First-principles data

| crystal | theory | remark | result |
|---|---|---|---|
| the reaction CH2CC* + O* → CHCC* + OH* on Mo(321) | harmonic transition-state theory on rev-vdW-DF2 | this method missed its lab check on barriers | log10 of the forward rate constant in s⁻¹ (200 °C, per site at unit coverages) -1.1; log10 of the forward rate constant in s⁻¹ (300 °C, per site at unit coverages) 1.4; log10 of the forward rate constant in s⁻¹ (400 °C, per site at unit coverages) 3.1; log10 of the backward rate constant in s⁻¹ (300 °C, per site at unit coverages) 3.2 |
| loss of one H atom from adsorbed Ru(CH2CHCHCH2) to the Ru(10-11) surface, leaving Ru(CH2CHCHCH)* and H* | harmonic transition-state theory on optB88-vdW//rev-vdW-DF2 | the same calculation in rev-vdW-DF2 missed its lab check on barriers | log10 of the forward rate constant in s⁻¹ (200 °C) 9.2; log10 of the forward rate constant in s⁻¹ (300 °C) 9.8; log10 of the forward rate constant in s⁻¹ (400 °C) 10.2; log10 of the backward rate constant in s⁻¹ (300 °C, per site at unit coverages) 7.3 |